Simulation summary

Q: What does r2SCAN give for a neutral selenium-site vacancy (next to 4 Ni) in PdNi₅Se₈ [I-4m2] (28-atom cell)?
A: The density of states within about 0.4 eV of the Fermi level is 0.540 states/eV per atom.